{"formula": "C2 N1 Ta4", "sg": "R-3m", "case": "(11-20) facet, t_film = 4.7 Å", "xc": "BEEF-vdW", "work function [eV]": 3.95}
{"formula": "Cr2Mn", "sg": "P-3m1", "case": "(11-20) surface, 9.8 Å film", "xc": "r2SCAN+rVV10", "work function [eV]": 5.07}
{"formula": "Cu2 In1 Sc2", "sg": "P4/mbm", "case": "(101) facet, t_film = 12.3 Å", "xc": "BEEF-vdW", "work function [eV]": 3.55}
{"formula": "MgScPtAu", "sg": "F-43m", "case": "(110) surface, 9.2 Å film", "xc": "HSE", "work function [eV]": 3.90}
{"formula": "Cr1 Rh2", "sg": "Cmcm", "case": "(010) facet, t_film = 6.8 Å", "xc": "HSE", "work function [eV]": 4.85}
{"formula": "Co3Cu", "sg": "R-3m", "case": "(11-20) surface, 3.7 Å film", "xc": "r²SCAN", "work function [eV]": 4.32}
{"formula": "Br4 Cs2 I2 Tc1", "sg": "I4/mmm", "case": "(100) facet, t_film = 15.5 Å", "xc": "r²SCAN", "work function [eV]": 5.57}
{"formula": "ordered Sr0.5Ca0.5Ga", "sg": "Amm2", "case": "(010) facet, t_film = 8.2 Å", "xc": "HSE", "work function [eV]": 2.74}
{"formula": "Ti2TaFe", "sg": "P4/mmm", "case": "(110) surface, 8.4 Å film", "xc": "GGA-PBEsol", "work function [eV]": 4.35}
{"formula": "Y3Sc2", "sg": "R-3m", "case": "(11-20) surface, 6.8 Å film", "xc": "DFT-LDA", "work function [eV]": 3.17}
{"formula": "Cr1 Ge1 Mn1 V1", "sg": "F-43m", "case": "(110) facet, t_film = 4.1 Å", "xc": "GGA-PBEsol", "remark": "doubtful", "work function [eV]": 4.55}
{"formula": "MgIn2Ga2", "sg": "P4/mbm", "case": "(100) surface, 10.8 Å film", "xc": "r²SCAN", "work function [eV]": 4.22}
{"formula": "Hf3NbN4", "sg": "R-3m", "case": "(11-20) surface, 6.3 Å film", "xc": "HISS", "work function [eV]": 3.18}
{"formula": "Ag1 Cu9", "sg": "P4/mmm", "case": "(110) facet, t_film = 7.3 Å", "xc": "HSE", "remark": "doubtful", "work function [eV]": 4.34}
{"formula": "Au1 Ba1 Ga2 Zn1", "sg": "I-4m2", "case": "(100) facet, t_film = 4.6 Å", "xc": "GGA-PBEsol", "work function [eV]": 3.44}
{"formula": "Co2 Ni1 Si5 V1", "sg": "P3m1", "case": "(11-20) facet, t_film = 3.8 Å", "xc": "BEEF-vdW", "work function [eV]": 4.89}
{"formula": "Ba5 Ca1", "sg": "Amm2", "case": "(010) facet, t_film = 8.5 Å", "xc": "HSE", "work function [eV]": 2.37}
{"formula": "Y2Ge5", "sg": "Pmmn", "case": "(100) surface, 9.7 Å film", "xc": "r2SCAN+rVV10", "work function [eV]": 4.04}
{"formula": "Ag3 Ba1 In1", "case": "(100) film, ≈8-Å-thick layer", "xc": "HSE", "work function [eV]": 3.49}
{"formula": "Cu1 Ga1 Zn3", "sg": "Cmcm", "case": "(010) facet, t_film = 11.5 Å", "xc": "HISS", "work function [eV]": 4.04}
{"formula": "Al4 Au1 Ba2 Pt1", "sg": "Amm2", "case": "(010) facet, t_film = 10.7 Å", "xc": "SG4", "work function [eV]": 3.66}
{"formula": "Al1 Nb1 Rh2", "case": "(110) film, t ≈ 8 Å, outermost Al atoms replaced with Cd", "xc": "BEEF-vdW", "work function [eV]": 4.64}
{"formula": "As1 Nb1 P2 Ta2", "sg": "Amm2", "case": "(010) facet, t_film = 10.0 Å", "xc": "r2SCAN+D3(BJ)-ATM+SOC", "work function [eV]": 4.29}
{"formula": "Cu1 Sn4", "sg": "P4/nbm", "case": "(101) facet, t_film = 6.4 Å", "xc": "HSEsol", "work function [eV]": 4.26}